Relaxed structures from a DFT study of O at the Σ5 (210)[001] symmetric tilt grain boundary in fcc Au

They can include metastable forms and reference structures, such as a clean host or a free molecule. Learned potentials proposed many of the starting structures, and made any amorphous part.

A periodic cell (Au116O), relaxed in r2SCAN with the first 14 atoms held:
117
Lattice="8.249 0 0 0 9.2226 0 0 0 27.4484" pbc="T T T"
Au 1.565 3.724 0.496
Au 4.618 3.721 0.494
Au 3.091 1.327 0.609
Au 7.217 8.387 0.556
Au 7.221 1.814 1.338
Au 5.208 6.375 1.347
Au 0.982 6.38 1.353
Au 0.982 1.768 26.095
Au 5.208 1.764 26.102
Au 7.221 6.426 26.11
Au 3.091 5.938 26.84
Au 7.217 3.776 26.893
Au 1.565 8.335 26.952
Au 4.618 8.333 26.954
Au 1.117 0.026 2.179
Au 5.068 0.029 2.176
Au 7.218 4.539 2.204
Au 3.097 4.745 2.5
Au 1.06 2.745 3.111
Au 5.128 2.745 3.102
Au 3.094 7.457 3.13
Au 7.22 7.346 3.176
Au 7.223 0.891 4.037
Au 3.094 0.963 3.987
Au 0.985 5.508 4.149
Au 5.216 5.509 4.138
Au 7.225 3.631 5.012
Au 1.041 8.284 4.97
Au 5.152 8.286 4.96
Au 3.096 3.633 5.071
Au 1.038 1.802 5.896
Au 5.162 1.81 5.869
Au 3.104 6.415 5.912
Au 7.226 6.424 5.95
Au 3.096 9.187 6.788
Au 7.226 9.187 6.787
Au 1.04 4.551 6.879
Au 5.163 4.556 6.872
Au 1.057 7.316 7.738
Au 5.155 7.328 7.729
Au 3.108 2.705 7.797
Au 7.228 2.71 7.77
Au 5.165 0.876 8.6
Au 1.032 0.881 8.657
Au 7.239 5.442 8.693
Au 3.113 5.458 8.707
Au 3.067 8.245 9.538
Au 7.242 8.211 9.511
Au 1.065 3.627 9.628
Au 5.183 3.566 9.663
Au 5.216 6.285 10.482
Au 1.05 6.367 10.529
Au 3.155 1.754 10.568
Au 7.18 1.818 10.55
Au 5.191 9.087 11.24
Au 0.948 9.2 11.339
Au 3.238 4.428 11.521
Au 7.185 4.521 11.522
Au 3.302 7.214 12.169
Au 1.065 2.657 12.283
Au 7.22 7.367 12.308
Au 5.256 3.274 13.149
Au 6.816 0.881 13.21
Au 1.103 5.271 13.178
Au 3.716 0.998 13.256
O 1.852 8.467 13.253
Au 3.687 5.456 14.218
Au 6.74 5.487 14.223
Au 5.179 7.915 14.281
Au 1.053 1.061 14.499
Au 0.759 7.396 14.932
Au 3.137 2.871 15.196
Au 7.265 2.866 15.165
Au 3.273 0.036 15.939
Au 7.069 0.024 15.927
Au 1.081 4.725 15.969
Au 5.202 4.567 16.283
Au 3.113 6.565 16.747
Au 7.231 6.512 16.865
Au 5.188 1.841 16.984
Au 1.057 1.978 17.061
Au 1.071 8.37 17.692
Au 5.172 8.261 17.764
Au 3.084 3.798 17.942
Au 7.276 3.761 17.961
Au 7.237 0.927 18.738
Au 3.115 0.95 18.751
Au 1.057 5.625 18.765
Au 5.182 5.616 18.866
Au 3.093 7.415 19.602
Au 7.255 7.419 19.64
Au 5.161 2.813 19.726
Au 1.059 2.825 19.762
Au 1.044 0.023 20.538
Au 5.172 0.016 20.554
Au 3.11 4.679 20.673
Au 7.244 4.669 20.677
Au 3.11 1.872 21.54
Au 7.223 1.876 21.496
Au 1.042 6.495 21.548
Au 5.17 6.498 21.58
Au 3.099 8.3 22.351
Au 7.233 8.301 22.414
Au 1.054 3.734 22.497
Au 5.159 3.73 22.489
Au 0.987 0.939 23.294
Au 5.215 0.935 23.303
Au 7.229 5.546 23.413
Au 3.097 5.618 23.468
Au 7.221 2.76 24.274
Au 3.103 2.869 24.323
Au 1.062 7.384 24.336
Au 5.135 7.388 24.34
Au 3.093 0.146 24.944
Au 7.223 9.161 25.236
Au 1.12 4.652 25.274
Au 5.072 4.656 25.27

A periodic cell (Au116O), relaxed in r2SCAN with the first 14 atoms held:
117
Lattice="8.249 0 0 0 9.2226 0 0 0 27.4484" pbc="T T T"
Au 1.565 3.724 0.496
Au 4.618 3.721 0.494
Au 3.091 1.327 0.609
Au 7.217 8.387 0.556
Au 7.221 1.814 1.338
Au 5.208 6.375 1.347
Au 0.982 6.38 1.353
Au 0.982 1.768 26.095
Au 5.208 1.764 26.102
Au 7.221 6.426 26.11
Au 3.091 5.938 26.84
Au 7.217 3.776 26.893
Au 1.565 8.335 26.952
Au 4.618 8.333 26.954
Au 1.129 0.021 2.182
Au 5.077 0.035 2.181
Au 7.236 4.542 2.208
Au 3.107 4.747 2.504
Au 1.084 2.749 3.102
Au 5.152 2.757 3.109
Au 3.119 7.463 3.141
Au 7.242 7.356 3.18
Au 7.256 0.901 4.042
Au 3.121 0.978 3.99
Au 5.249 5.521 4.138
Au 1.019 5.531 4.156
Au 7.277 3.648 5.014
Au 1.086 8.308 4.975
Au 5.198 8.301 4.978
Au 3.142 3.656 5.085
Au 1.088 1.838 5.894
Au 5.219 1.838 5.871
Au 3.167 6.442 5.928
Au 7.273 6.445 5.959
Au 3.162 0.005 6.788
Au 7.292 9.218 6.804
Au 1.103 4.59 6.895
Au 5.247 4.582 6.876
Au 1.111 7.373 7.724
Au 3.178 2.752 7.813
Au 7.317 2.751 7.799
Au 5.246 7.356 7.77
Au 5.264 0.94 8.593
Au 1.12 0.934 8.66
Au 3.208 5.497 8.696
Au 7.316 5.496 8.737
Au 3.178 8.279 9.504
Au 7.343 8.276 9.58
Au 5.293 3.636 9.67
Au 1.122 3.673 9.671
Au 1.134 6.488 10.445
Au 7.331 1.751 10.618
Au 3.296 1.923 10.574
Au 5.342 6.37 10.582
Au 5.218 9.101 11.196
Au 1.333 0.153 11.426
Au 7.21 4.399 11.539
Au 3.303 4.659 11.468
Au 3.158 7.411 12.331
Au 1.25 2.836 12.416
Au 7.69 7.835 12.456
Au 1.045 5.521 13.02
Au 3.619 0.844 13.225
Au 5.084 3.326 13.16
O 5.97 6.835 13.237
Au 6.529 0.991 13.285
Au 0.926 0.803 14.213
Au 6.898 5.214 14.288
Au 3.46 5.426 14.261
Au 4.854 7.866 14.735
Au 2.944 2.798 15.055
Au 0.915 7.386 15.067
Au 7.204 2.729 15.247
Au 0.958 4.667 15.94
Au 7.074 9.198 15.949
Au 2.984 0.058 16.005
Au 5.082 4.494 16.221
Au 3.023 6.479 16.846
Au 5.054 1.775 16.939
Au 7.094 6.465 16.865
Au 0.982 1.836 16.968
Au 5.066 8.254 17.735
Au 0.926 8.28 17.817
Au 2.972 3.704 17.862
Au 7.196 3.711 17.931
Au 7.137 0.92 18.748
Au 3.025 0.925 18.788
Au 0.977 5.556 18.779
Au 5.085 5.559 18.828
Au 3.026 7.377 19.636
Au 7.144 7.377 19.649
Au 0.979 2.781 19.722
Au 5.081 2.784 19.696
Au 3.043 4.625 20.646
Au 0.963 9.212 20.568
Au 5.104 9.211 20.553
Au 7.175 4.637 20.652
Au 3.05 1.849 21.545
Au 7.17 1.858 21.497
Au 0.985 6.459 21.556
Au 5.106 6.463 21.562
Au 3.05 8.278 22.364
Au 7.175 8.271 22.425
Au 1.009 3.707 22.484
Au 5.118 3.703 22.472
Au 0.945 0.917 23.303
Au 5.181 0.921 23.3
Au 7.19 5.525 23.405
Au 3.071 5.593 23.453
Au 7.199 2.756 24.272
Au 3.08 2.86 24.321
Au 1.042 7.375 24.338
Au 5.107 7.37 24.339
Au 3.081 0.141 24.945
Au 7.205 9.157 25.241
Au 5.06 4.645 25.267
Au 1.111 4.65 25.27

A periodic cell (Au116O), relaxed in r2SCAN with the first 14 atoms held:
117
Lattice="8.249 0 0 0 9.2226 0 0 0 27.4484" pbc="T T T"
Au 1.565 3.724 0.496
Au 4.618 3.721 0.494
Au 3.091 1.327 0.609
Au 7.217 8.387 0.556
Au 7.221 1.814 1.338
Au 5.208 6.375 1.347
Au 0.982 6.38 1.353
Au 0.982 1.768 26.095
Au 5.208 1.764 26.102
Au 7.221 6.426 26.11
Au 3.091 5.938 26.84
Au 7.217 3.776 26.893
Au 1.565 8.335 26.952
Au 4.618 8.333 26.954
Au 1.118 0.025 2.179
Au 5.067 0.033 2.175
Au 7.221 4.54 2.203
Au 3.096 4.746 2.5
Au 1.065 2.746 3.11
Au 5.132 2.749 3.103
Au 3.1 7.459 3.129
Au 7.224 7.351 3.176
Au 7.226 0.892 4.039
Au 3.097 0.965 3.986
Au 0.981 5.508 4.146
Au 5.22 5.512 4.138
Au 7.231 3.63 5.014
Au 1.051 8.284 4.969
Au 5.161 8.289 4.963
Au 3.103 3.638 5.073
Au 1.041 1.805 5.897
Au 5.172 1.813 5.871
Au 3.107 6.415 5.908
Au 7.226 6.428 5.952
Au 3.104 9.188 6.781
Au 7.239 9.193 6.794
Au 1.035 4.555 6.88
Au 5.179 4.558 6.877
Au 1.046 7.321 7.737
Au 5.165 7.33 7.73
Au 3.108 2.709 7.786
Au 7.231 2.714 7.789
Au 5.174 0.879 8.598
Au 1.058 0.887 8.659
Au 3.098 5.449 8.686
Au 7.228 5.46 8.717
Au 3.097 8.219 9.518
Au 7.275 8.247 9.533
Au 1.032 3.632 9.632
Au 5.163 3.569 9.668
Au 5.12 6.289 10.477
Au 1.052 6.374 10.529
Au 3.165 1.823 10.556
Au 7.195 1.758 10.57
Au 5.154 9.092 11.234
Au 1.158 9.21 11.347
Au 7.112 4.434 11.528
Au 3.169 4.523 11.524
Au 7.032 7.209 12.164
Au 1.033 2.67 12.292
Au 3.124 7.374 12.322
Au 3.544 0.877 13.216
Au 5.101 3.274 13.153
Au 1.009 5.294 13.175
O 0.22 8.478 13.234
Au 6.631 0.995 13.259
Au 3.61 5.483 14.222
Au 6.679 5.46 14.229
Au 5.164 7.907 14.298
Au 1.047 1.062 14.498
Au 1.273 7.406 14.963
Au 3.078 2.866 15.157
Au 7.207 2.863 15.205
Au 3.263 0.02 15.933
Au 7.074 0.023 15.937
Au 1.006 4.72 15.965
Au 5.144 4.562 16.281
Au 7.218 6.556 16.765
Au 3.103 6.508 16.857
Au 5.15 1.835 16.98
Au 1.036 1.974 17.062
Au 1.016 8.37 17.709
Au 5.162 8.259 17.765
Au 3.058 3.766 17.949
Au 7.25 3.785 17.951
Au 3.098 0.932 18.744
Au 7.215 0.946 18.75
Au 1.022 5.622 18.766
Au 5.154 5.611 18.866
Au 3.076 7.415 19.626
Au 7.236 7.416 19.62
Au 5.15 2.811 19.727
Au 1.04 2.826 19.762
Au 1.028 0.022 20.54
Au 5.162 0.016 20.556
Au 3.089 4.673 20.681
Au 7.218 4.675 20.668
Au 3.101 1.87 21.534
Au 7.215 1.879 21.504
Au 1.03 6.494 21.55
Au 5.162 6.499 21.58
Au 3.09 8.302 22.356
Au 7.224 8.299 22.413
Au 1.038 3.733 22.495
Au 5.148 3.73 22.488
Au 0.981 0.937 23.294
Au 5.208 0.934 23.303
Au 7.223 5.545 23.412
Au 3.091 5.617 23.47
Au 7.215 2.762 24.275
Au 3.096 2.868 24.321
Au 1.057 7.386 24.336
Au 5.129 7.387 24.342
Au 3.092 0.148 24.946
Au 7.219 9.161 25.237
Au 1.119 4.652 25.273
Au 5.069 4.654 25.27

A periodic cell (Au116O), relaxed in r2SCAN with the first 14 atoms held:
117
Lattice="8.249 0 0 0 9.2226 0 0 0 27.4484" pbc="T T T"
Au 1.565 3.724 0.496
Au 4.618 3.721 0.494
Au 3.091 1.327 0.609
Au 7.217 8.387 0.556
Au 7.221 1.814 1.338
Au 5.208 6.375 1.347
Au 0.982 6.38 1.353
Au 0.982 1.768 26.095
Au 5.208 1.764 26.102
Au 7.221 6.426 26.11
Au 3.091 5.938 26.84
Au 7.217 3.776 26.893
Au 1.565 8.335 26.952
Au 4.618 8.333 26.954
Au 1.121 0.03 2.176
Au 5.074 0.033 2.18
Au 7.223 4.545 2.205
Au 3.1 4.752 2.498
Au 1.064 2.753 3.102
Au 5.136 2.755 3.109
Au 3.1 7.468 3.126
Au 7.222 7.359 3.172
Au 7.234 0.904 4.042
Au 3.104 0.977 3.988
Au 0.99 5.522 4.144
Au 5.227 5.516 4.139
Au 7.242 3.645 5.022
Au 1.049 8.307 4.965
Au 5.162 8.307 4.962
Au 3.105 3.651 5.072
Au 1.047 1.827 5.889
Au 5.189 1.835 5.883
Au 3.115 6.441 5.897
Au 7.239 6.453 5.943
Au 3.115 9.22 6.787
Au 7.25 9.219 6.808
Au 1.043 4.574 6.887
Au 5.18 4.587 6.859
Au 1.078 7.355 7.724
Au 5.185 7.378 7.721
Au 3.081 2.722 7.785
Au 7.258 2.736 7.829
Au 5.205 0.935 8.62
Au 1.077 0.89 8.672
Au 3.095 5.532 8.688
Au 7.268 5.491 8.69
Au 5.103 3.69 9.523
Au 3.131 8.311 9.538
Au 7.311 8.228 9.554
Au 1.077 3.671 9.677
Au 5.226 6.393 10.48
Au 1.147 6.542 10.545
Au 7.448 1.628 10.608
Au 3.196 1.866 10.59
Au 5.236 9.111 11.224
O 6.123 3.171 11.447
Au 3.239 4.625 11.507
Au 7.403 4.901 11.516
Au 1.253 0.037 11.582
Au 3.25 7.396 12.342
Au 1.203 2.846 12.416
Au 7.385 7.567 12.463
Au 3.612 0.81 13.246
Au 5.05 3.249 13.344
Au 1.181 5.513 13.251
Au 6.615 0.847 13.366
Au 6.767 5.517 14.236
Au 0.992 0.866 14.289
Au 3.702 5.515 14.272
Au 5.187 7.87 14.469
Au 3.011 2.828 15.12
Au 7.317 2.862 15.11
Au 0.949 7.448 15.134
Au 3.144 9.188 15.938
Au 7.141 0.012 16.022
Au 1.03 4.707 15.989
Au 5.205 4.446 16.24
Au 5.128 1.757 16.918
Au 1.046 1.872 16.95
Au 3.112 6.475 16.86
Au 7.161 6.468 16.9
Au 1.026 8.319 17.839
Au 5.128 8.253 17.765
Au 3.052 3.711 17.9
Au 7.279 3.69 17.933
Au 3.089 0.918 18.755
Au 7.206 0.925 18.763
Au 1.031 5.568 18.793
Au 5.146 5.555 18.827
Au 1.045 2.772 19.731
Au 5.142 2.778 19.693
Au 3.089 7.374 19.65
Au 7.207 7.382 19.664
Au 1.023 9.216 20.581
Au 5.151 9.216 20.567
Au 3.09 4.626 20.655
Au 7.217 4.631 20.655
Au 3.098 1.847 21.537
Au 7.21 1.86 21.501
Au 1.026 6.46 21.562
Au 5.151 6.463 21.564
Au 3.089 8.278 22.377
Au 7.215 8.277 22.43
Au 1.039 3.712 22.484
Au 5.146 3.707 22.475
Au 0.975 0.927 23.305
Au 5.207 0.923 23.308
Au 7.215 5.528 23.407
Au 3.091 5.596 23.459
Au 7.214 2.758 24.273
Au 3.095 2.864 24.319
Au 1.057 7.375 24.342
Au 5.126 7.375 24.339
Au 3.092 0.148 24.951
Au 7.216 9.157 25.241
Au 1.116 4.652 25.271
Au 5.069 4.652 25.269

A periodic cell (Au116O), relaxed in r2SCAN with the first 14 atoms held:
117
Lattice="8.249 0 0 0 9.2226 0 0 0 27.4484" pbc="T T T"
Au 1.565 3.724 0.496
Au 4.618 3.721 0.494
Au 3.091 1.327 0.609
Au 7.217 8.387 0.556
Au 7.221 1.814 1.338
Au 5.208 6.375 1.347
Au 0.982 6.38 1.353
Au 0.982 1.768 26.095
Au 5.208 1.764 26.102
Au 7.221 6.426 26.11
Au 3.091 5.938 26.84
Au 7.217 3.776 26.893
Au 1.565 8.335 26.952
Au 4.618 8.333 26.954
Au 1.116 0.031 2.176
Au 5.067 0.036 2.178
Au 7.218 4.543 2.204
Au 3.094 4.747 2.503
Au 1.061 2.754 3.106
Au 5.129 2.753 3.108
Au 3.099 7.466 3.118
Au 7.218 7.36 3.175
Au 7.216 0.903 4.04
Au 3.087 0.974 3.991
Au 0.977 5.521 4.144
Au 5.209 5.519 4.142
Au 7.221 3.647 5.013
Au 1.045 8.307 4.963
Au 5.146 8.309 4.965
Au 3.087 3.647 5.086
Au 1.03 1.825 5.892
Au 5.141 1.835 5.885
Au 3.09 6.441 5.901
Au 7.213 6.452 5.94
Au 3.081 9.22 6.806
Au 7.215 9.219 6.792
Au 1.032 4.572 6.885
Au 5.163 4.587 6.863
Au 1.025 7.359 7.723
Au 5.129 7.378 7.721
Au 7.25 2.729 7.771
Au 3.077 2.732 7.851
Au 5.137 0.935 8.621
Au 1.004 0.899 8.678
Au 3.07 5.497 8.68
Au 7.242 5.532 8.691
Au 5.24 3.687 9.53
Au 7.205 8.304 9.531
Au 3.025 8.239 9.562
Au 1.01 3.668 9.684
Au 5.114 6.392 10.478
Au 0.953 6.537 10.536
Au 2.877 1.627 10.637
Au 7.143 1.867 10.594
Au 5.106 9.113 11.223
O 4.229 3.158 11.446
Au 7.111 4.629 11.51
Au 2.95 4.891 11.506
Au 0.834 0.024 11.575
Au 7.088 7.389 12.334
Au 0.879 2.848 12.44
Au 2.964 7.566 12.465
Au 6.739 0.802 13.248
Au 0.937 5.53 13.24
Au 3.751 0.839 13.38
Au 5.3 3.251 13.355
Au 3.595 5.506 14.222
Au 1.112 0.844 14.28
Au 6.675 5.514 14.281
Au 5.165 7.856 14.482
Au 7.351 2.822 15.119
Au 3.011 2.86 15.091
Au 1.12 7.44 15.153
Au 7.198 9.188 15.943
Au 3.195 0.001 16.028
Au 1.062 4.704 15.989
Au 5.145 4.435 16.227
Au 5.204 1.752 16.913
Au 1.054 1.862 16.948
Au 3.184 6.462 16.888
Au 7.223 6.467 16.874
Au 5.208 8.25 17.769
Au 1.065 8.313 17.849
Au 3.061 3.688 17.916
Au 7.285 3.697 17.904
Au 7.247 0.913 18.749
Au 3.128 0.923 18.773
Au 5.189 5.546 18.817
Au 1.056 5.562 18.792
Au 1.054 2.767 19.728
Au 5.175 2.774 19.692
Au 3.128 7.37 19.654
Au 7.243 7.376 19.662
Au 7.24 4.624 20.648
Au 1.049 9.212 20.585
Au 5.185 9.214 20.57
Au 3.112 4.623 20.657
Au 3.12 1.844 21.54
Au 7.226 1.854 21.5
Au 1.046 6.455 21.562
Au 5.178 6.459 21.556
Au 3.111 8.274 22.373
Au 7.236 8.271 22.435
Au 1.051 3.708 22.48
Au 5.161 3.705 22.477
Au 0.987 0.926 23.305
Au 5.223 0.919 23.313
Au 7.227 5.524 23.406
Au 3.104 5.594 23.455
Au 7.224 2.755 24.273
Au 3.101 2.861 24.317
Au 1.069 7.37 24.343
Au 5.134 7.371 24.338
Au 3.096 0.144 24.949
Au 7.225 9.155 25.243
Au 1.121 4.649 25.269
Au 5.071 4.651 25.27

A periodic cell (Au116O), relaxed in r2SCAN with the first 14 atoms held:
117
Lattice="8.249 0 0 0 9.2226 0 0 0 27.4484" pbc="T T T"
Au 1.565 3.724 0.496
Au 4.618 3.721 0.494
Au 3.091 1.327 0.609
Au 7.217 8.387 0.556
Au 7.221 1.814 1.338
Au 5.208 6.375 1.347
Au 0.982 6.38 1.353
Au 0.982 1.768 26.095
Au 5.208 1.764 26.102
Au 7.221 6.426 26.11
Au 3.091 5.938 26.84
Au 7.217 3.776 26.893
Au 1.565 8.335 26.952
Au 4.618 8.333 26.954
Au 1.11 0.031 2.181
Au 5.06 0.031 2.181
Au 7.207 4.544 2.209
Au 3.083 4.752 2.502
Au 1.042 2.756 3.105
Au 5.114 2.755 3.105
Au 3.083 7.466 3.135
Au 7.2 7.358 3.181
Au 7.191 0.903 4.039
Au 3.073 0.978 3.989
Au 5.184 5.525 4.147
Au 0.949 5.525 4.15
Au 7.189 3.652 5.024
Au 1.01 8.309 4.967
Au 5.115 8.301 4.982
Au 3.047 3.652 5.077
Au 0.989 1.835 5.89
Au 5.115 1.842 5.868
Au 3.05 6.435 5.92
Au 7.168 6.453 5.961
Au 7.17 0.007 6.788
Au 3.044 9.216 6.797
Au 0.977 4.59 6.898
Au 5.09 4.586 6.878
Au 0.992 7.376 7.716
Au 3.017 2.747 7.813
Au 7.16 2.761 7.792
Au 5.072 7.355 7.769
Au 5.079 0.941 8.586
Au 0.967 0.935 8.655
Au 3.025 5.496 8.742
Au 7.124 5.497 8.7
Au 7.159 8.278 9.487
Au 3.001 8.274 9.59
Au 5.054 3.63 9.669
Au 0.976 3.679 9.678
Au 0.955 6.492 10.43
Au 3.013 1.748 10.616
Au 7.062 1.915 10.554
Au 4.997 6.363 10.592
Au 5.132 9.105 11.191
Au 0.774 0.143 11.42
Au 7.037 4.646 11.476
Au 3.15 4.378 11.556
Au 7.177 7.408 12.306
Au 0.84 2.83 12.419
Au 2.663 7.836 12.473
Au 1.052 5.523 12.996
Au 6.749 0.858 13.207
Au 5.266 3.349 13.202
O 4.381 6.806 13.229
Au 3.841 0.996 13.286
Au 1.188 0.788 14.207
Au 3.416 5.227 14.309
Au 6.911 5.447 14.275
Au 5.499 7.887 14.693
Au 7.409 2.801 15.057
Au 1.174 7.37 15.068
Au 3.14 2.722 15.248
Au 3.277 9.184 15.945
Au 7.361 0.056 15.992
Au 1.136 4.658 15.958
Au 5.264 4.497 16.21
Au 5.288 1.774 16.927
Au 3.246 6.466 16.881
Au 7.318 6.483 16.859
Au 1.112 1.834 16.962
Au 5.278 8.261 17.732
Au 1.163 8.285 17.814
Au 3.145 3.716 17.924
Au 7.365 3.703 17.872
Au 3.2 0.927 18.745
Au 7.31 0.926 18.778
Au 1.11 5.557 18.79
Au 5.255 5.564 18.825
Au 3.193 7.378 19.644
Au 7.306 7.389 19.646
Au 1.121 2.778 19.719
Au 5.238 2.789 19.691
Au 7.288 4.631 20.64
Au 1.112 9.219 20.566
Au 5.233 9.216 20.553
Au 3.16 4.637 20.657
Au 3.164 1.85 21.533
Au 7.272 1.865 21.503
Au 1.089 6.466 21.557
Au 5.225 6.465 21.564
Au 3.149 8.278 22.369
Au 7.273 8.279 22.423
Au 1.081 3.71 22.476
Au 5.192 3.707 22.479
Au 1.016 0.928 23.297
Au 5.248 0.918 23.304
Au 7.255 5.526 23.403
Au 3.122 5.596 23.455
Au 7.239 2.756 24.275
Au 3.115 2.863 24.317
Au 1.083 7.373 24.342
Au 5.151 7.377 24.337
Au 3.107 0.147 24.947
Au 7.235 9.157 25.242
Au 1.128 4.646 25.268
Au 5.079 4.651 25.268

A periodic cell (Au115O), relaxed in r2SCAN with the first 14 atoms held:
116
Lattice="8.249 0 0 0 9.2226 0 0 0 27.4484" pbc="T T T"
Au 1.565 3.724 0.496
Au 4.618 3.721 0.494
Au 3.091 1.327 0.609
Au 7.217 8.387 0.556
Au 7.221 1.814 1.338
Au 5.208 6.375 1.347
Au 0.982 6.38 1.353
Au 0.982 1.768 26.095
Au 5.208 1.764 26.102
Au 7.221 6.426 26.11
Au 3.091 5.938 26.84
Au 7.217 3.776 26.893
Au 1.565 8.335 26.952
Au 4.618 8.333 26.954
Au 1.11 0.04 2.196
Au 5.053 0.042 2.196
Au 7.2 4.549 2.225
Au 3.078 4.756 2.515
Au 1.03 2.777 3.13
Au 5.107 2.772 3.128
Au 7.198 7.393 3.192
Au 3.076 7.48 3.171
Au 3.061 1.006 4.024
Au 7.176 0.944 4.074
Au 0.942 5.564 4.159
Au 5.17 5.574 4.159
Au 0.995 8.364 5.014
Au 5.107 8.364 5.011
Au 3.038 3.696 5.112
Au 7.161 3.7 5.058
Au 0.962 1.89 5.928
Au 5.093 1.888 5.949
Au 3.024 6.508 5.957
Au 7.161 6.53 5.977
Au 3.033 0.065 6.865
Au 7.147 0.076 6.869
Au 0.953 4.659 6.906
Au 5.081 4.67 6.902
Au 7.103 2.819 7.843
Au 0.969 7.465 7.81
Au 5.062 7.463 7.796
Au 3.008 2.818 7.851
Au 0.934 1.012 8.709
Au 3.022 5.609 8.737
Au 7.136 5.62 8.711
Au 5.019 1.003 8.785
Au 7.083 8.398 9.622
Au 0.923 3.787 9.671
Au 5.038 3.77 9.708
Au 2.999 8.396 9.695
Au 1.002 6.544 10.55
Au 7.012 1.909 10.609
Au 2.881 2.009 10.615
Au 5.032 6.531 10.611
Au 0.914 0.08 11.441
Au 7.074 4.664 11.43
Au 3.112 4.713 11.559
Au 4.963 9.129 11.592
Au 7.193 7.399 12.319
O 3.943 1.621 12.474
Au 0.773 2.804 12.463
Au 2.849 7.63 12.687
Au 5.234 3.233 13.07
Au 6.996 0.812 13.227
Au 0.964 5.444 13.179
Au 1.48 0.723 14.112
Au 6.589 5.419 14.129
Au 3.64 5.446 14.229
Au 5.245 7.938 14.318
Au 3.245 2.697 15.028
Au 7.456 2.846 15.003
Au 1.248 7.363 15.1
Au 7.352 9.11 15.84
Au 1.242 4.602 15.908
Au 3.372 9.141 15.93
Au 5.243 4.393 16.225
Au 7.35 6.368 16.741
Au 5.369 1.675 16.775
Au 1.173 1.761 16.788
Au 3.289 6.408 16.89
Au 5.35 8.18 17.7
Au 7.414 3.627 17.816
Au 1.15 8.255 17.788
Au 3.145 3.6 17.863
Au 3.235 0.861 18.68
Au 7.352 0.87 18.672
Au 1.138 5.508 18.736
Au 5.293 5.503 18.797
Au 5.261 2.724 19.613
Au 3.205 7.336 19.618
Au 7.33 7.332 19.617
Au 1.132 2.706 19.66
Au 1.125 9.177 20.536
Au 5.267 9.179 20.514
Au 3.179 4.579 20.606
Au 7.314 4.578 20.597
Au 3.183 1.809 21.479
Au 7.282 1.819 21.455
Au 1.103 6.426 21.528
Au 5.235 6.424 21.536
Au 3.168 8.253 22.344
Au 1.094 3.675 22.434
Au 5.212 3.675 22.436
Au 7.283 8.245 22.407
Au 1.023 0.909 23.274
Au 5.257 0.897 23.287
Au 7.267 5.5 23.386
Au 3.128 5.57 23.421
Au 7.246 2.74 24.257
Au 3.125 2.841 24.275
Au 1.093 7.351 24.332
Au 5.157 7.356 24.325
Au 3.108 0.129 24.933
Au 7.24 9.149 25.228
Au 1.137 4.626 25.253
Au 5.077 4.639 25.255

A periodic cell (Au116O), relaxed in r2SCAN with the first 14 atoms held:
117
Lattice="8.249 0 0 0 9.2226 0 0 0 27.4484" pbc="T T T"
Au 1.565 3.724 0.496
Au 4.618 3.721 0.494
Au 3.091 1.327 0.609
Au 7.217 8.387 0.556
Au 7.221 1.814 1.338
Au 5.208 6.375 1.347
Au 0.982 6.38 1.353
Au 0.982 1.768 26.095
Au 5.208 1.764 26.102
Au 7.221 6.426 26.11
Au 3.091 5.938 26.84
Au 7.217 3.776 26.893
Au 1.565 8.335 26.952
Au 4.618 8.333 26.954
Au 1.11 0.031 2.183
Au 5.065 0.029 2.184
Au 7.21 4.543 2.208
Au 3.091 4.752 2.502
Au 1.049 2.756 3.106
Au 5.119 2.753 3.107
Au 3.085 7.467 3.128
Au 7.209 7.358 3.178
Au 7.204 0.906 4.04
Au 3.085 0.978 3.984
Au 0.966 5.52 4.148
Au 5.2 5.524 4.149
Au 7.199 3.652 5.026
Au 1.024 8.303 4.977
Au 5.127 8.303 4.976
Au 3.071 3.653 5.08
Au 1.013 1.829 5.881
Au 5.132 1.838 5.886
Au 3.066 6.434 5.915
Au 7.202 6.454 5.95
Au 7.186 0.002 6.785
Au 3.063 9.212 6.8
Au 1.005 4.569 6.893
Au 5.113 4.588 6.891
Au 1.03 7.348 7.748
Au 5.097 7.359 7.731
Au 3.049 2.742 7.819
Au 7.176 2.75 7.788
Au 0.984 0.926 8.627
Au 5.089 0.914 8.618
Au 7.217 5.483 8.676
Au 3.04 5.49 8.758
Au 7.209 8.288 9.489
Au 2.995 8.251 9.618
Au 5.079 3.63 9.686
Au 1.002 3.669 9.694
Au 5.209 6.391 10.388
Au 7.072 1.891 10.528
Au 3.03 1.705 10.594
Au 1.005 6.452 10.558
Au 5.12 9.063 11.239
Au 0.832 0.102 11.383
Au 7.108 4.618 11.516
Au 3.094 4.194 11.611
O 3.984 6.104 12.148
Au 7.216 7.429 12.319
Au 0.79 2.758 12.458
Au 2.682 7.843 12.73
Au 6.784 0.902 13.191
Au 1.059 5.412 13.175
Au 3.862 1.07 13.295
Au 5.27 3.419 13.279
Au 1.222 0.716 14.205
Au 6.782 5.596 14.296
Au 3.659 5.668 14.371
Au 5.272 7.988 14.38
Au 7.441 2.856 15.032
Au 3.102 2.909 15.133
Au 1.095 7.354 15.131
Au 7.272 0.008 15.912
Au 1.116 4.686 15.994
Au 3.279 9.198 15.956
Au 5.253 4.468 16.245
Au 1.121 1.83 16.872
Au 5.264 1.762 16.869
Au 7.273 6.479 16.913
Au 3.195 6.46 16.956
Au 5.25 8.264 17.744
Au 1.103 8.314 17.819
Au 3.115 3.682 17.916
Au 7.35 3.669 17.877
Au 3.17 0.912 18.728
Au 7.286 0.907 18.726
Au 1.081 5.549 18.817
Au 5.23 5.556 18.839
Au 1.091 2.748 19.695
Au 5.215 2.769 19.67
Au 3.151 7.376 19.66
Au 7.272 7.383 19.672
Au 7.266 4.613 20.642
Au 1.079 9.212 20.569
Au 5.209 9.217 20.557
Au 3.142 4.618 20.652
Au 3.142 1.839 21.516
Au 7.252 1.848 21.485
Au 1.063 6.456 21.571
Au 5.199 6.457 21.572
Au 3.129 8.275 22.372
Au 7.25 8.272 22.434
Au 1.069 3.697 22.464
Au 5.183 3.698 22.468
Au 1.001 0.924 23.297
Au 5.234 0.919 23.305
Au 7.242 5.514 23.408
Au 3.111 5.59 23.452
Au 7.233 2.75 24.269
Au 3.11 2.856 24.303
Au 1.075 7.366 24.345
Au 5.141 7.372 24.342
Au 3.1 0.145 24.947
Au 7.228 9.156 25.241
Au 1.127 4.639 25.265
Au 5.072 4.644 25.267
